First-principles data

| formula | symmetry | system | theory | remark | result | observed |
|---|---|---|---|---|---|---|
| Ti$_{2}$InGa | P4/mmm | using the Ti$_{2}$InAl cell parameters | HSE | - | calculated E$_{g}$ 0.0 eV | - |
| Ga$_{7}$As$_{4}$Sb$_{3}$ | R3m | - | HSE | - | calculated minimum direct energy gap 0.170 eV | - |
| Ba$_{4}$SiGeS$_{4}$Se$_{4}$ | Pm | -1.5% axial strain in the [010] direction | r2SCAN+D3(BJ)-ATM | - | V/N 29 Å³ per atom | - |
| CdIn$_{4}$P$_{4}$Se | R3m | - | r2SCAN+D3(BJ) | - | calculated minimum direct energy gap 0.933 eV | - |
| PdNiSb | F-43m | on the lattice of AuNiSb | MS2 | - | density of states within about 0.2 eV of the Fermi energy 0.675 states/eV per atom; mean carrier speed at the Fermi energy 6.467 10⁵ m/s; maximum site-projected spin moment 0.000 Bohr magnetons | - |
| Hf2TaC3 | P-3m1 | - | PET-OMat-S (machine-learned potential) | - | elastic modulus C$_{44}$ 203.6 GPa; Poisson's ratio (Voigt–Reuss–Hill average) 0.207; polycrystalline P-wave velocity 6.169 km s⁻¹; polycrystalline shear wave velocity 3.748 km s⁻¹; θ$_{D}$ from the mean sound velocity 538.0 K | - |
| CsRbK$_{2}$ZnP$_{2}$ | R3m | - | GGA-PBEsol | - | formation energy from the elements -0.4 eV atom⁻¹ | - |
| HfTiIr$_{2}$ | Imma | - | HSE | - | K$_{0}$ 226 GPa | - |
| CaZnOS (calcium zinc oxysulfide) | P6$_{3}$mc | -0.75% axial strain in the [11$\bar{2}$0] direction | GGA-PBEsol | without LO-TO splitting | highest phonon wavenumber at q = 0 (without LO–TO splitting) 606 cm⁻¹ | - |
| V3Mo3Al2C4 | P3m1 | - | r²SCAN | - | density of states within about 0.4 eV of the Fermi energy 0.623 states/eV per atom | - |
| AgAlO$_{2}$ (silver aluminum oxide) | P6$_{3}$/mmc | +3% axial strain in the [0001] direction | PBEsol+D3(BJ) | - | static ε$_{r}$ 11 | - |
| Sc$_{4}$Bi$_{3}$Te | Cmmm | - | r2SCAN+SOC | - | density of states within about 0.4 eV of the Fermi energy 0.414 states/eV per atom | - |
| YCu | P63/mmc | - | GGA-PBEsol | - | calculated E$_{g}$ 0.0 eV | YCu (B2 (CsCl type), Pm-3m): band gap 0 eV (a metal, no gap) |
| Zr$_{3}$Bi | P6$_{3}$/mmc | - | PET-OMat-S (machine-learned potential) | - | V/N 23 Å³ per atom | - |
| Zr$_{2}$TiNbN$_{4}$ | I4/mmm | - | HSE | - | calculated E$_{g}$ 0.0 eV | - |
| B3 beryllium telluride | - | under biaxial strain of -1.2% in the (110) plane | r²SCAN | - | crystal density 5.089 g/cm^3; mean nearest-neighbor separation 2.430 angstrom; shortest Te–neighbor distance in the first coordination shell 2.430 angstrom; longest center-to-vertex distance in the Te coordination polyhedron 2.445 angstrom; out-of-plane strain normal to (110) 0.593 % | unstrained BeTe (zincblende, F-43m): density 5.1 g/cm³ |
| Ag$_{2}$ZnGeTe$_{4}$ | I$\bar{4}$ | applied [100]–[001] shear of +2.4% | GGA-PBEsol | - | calculated E$_{g}$ 0.0 eV | - |
| InAl$_{2}$GaAsBi$_{3}$ | Pm | - | PET-MAD-S 1.6 (machine-learned potential) | without LO-TO splitting | highest phonon wavenumber at q = 0 (without LO–TO splitting) 311 cm⁻¹ | - |
| KRbSr2Bi2 | P4mm | - | r²SCAN | - | V/N 47 Å³ per atom | - |
| Hf$_{4}$RhIn | P4/mmm | - | HSE | - | V/N 20 Å³ per atom | - |
| CoAlSi | P2$_{1}$/m | external pressure of 3 GPa | DFT-LDA | - | density of states within about 0.2 eV of the Fermi energy 0.470 states/eV per atom | - |
| SnSiGe$_{2}$ | Pmm2 | external pressure of 1.5 GPa | HSEsol | - | V/N 24 Å³ per atom | - |
| FeNO$_{2}$F$_{6}$ | Cmmm | external pressure of 6 GPa | r2SCAN+D3(BJ) | without LO-TO splitting | highest phonon wavenumber at q = 0 (without LO–TO splitting) 2462 cm⁻¹ | - |
| Hf$_{3}$N$_{4}$ (hafnium(IV) nitride) | C2/m | under biaxial strain of -0.75% in the (001) plane | GGA-PBEsol | - | lowest ω$_{opt}$(Γ) (< 0 if imaginary) 95.99 cm⁻¹ | - |
| Zn$_{3}$AsI$_{3}$ | Pm | - | r²SCAN | - | lowest ω$_{opt}$(Γ) (< 0 if imaginary) 36.64 cm⁻¹; average electronic part of the relative permittivity 5.555; mean long-wavelength refractive index 2.357 | - |
| Ti$_{2}$IrRh | Fm$\bar{3}$m | - | r2SCAN+D3(BJ)-ATM | - | V/N 15 Å³ per atom | - |
| Ga2Al4Sb3As3 | Pmm2 | - | revTPSS | - | calculated E$_{g}$ 0.7 eV | - |
| SnGe$_{4}$C | I$\bar{4}$m2 | external pressure of 2 GPa | HSE | - | calculated E$_{g}$ 0.0 eV | - |
| BaLaZn$_{2}$In$_{2}$ | P$\bar{3}$m1 | - | r2SCAN+SOC | - | density of states within about 0.4 eV of the Fermi energy 0.421 states/eV per atom | - |
| GaAlN$_{2}$ | Pmc2$_{1}$ | - | r²SCAN | - | calculated minimum direct energy gap 3.559 eV | - |
| KMgCuSe2 | P2/c | - | PET-OMat-S (machine-learned potential) | - | K$_{0}$ 19 GPa | - |
| Mg$_{3}$Sn$_{3}$S$_{4}$Se$_{2}$ | P3m1 | - | PET-OMat-S (machine-learned potential) | without LO-TO splitting | highest phonon wavenumber at q = 0 (without LO–TO splitting) 321 cm⁻¹ | - |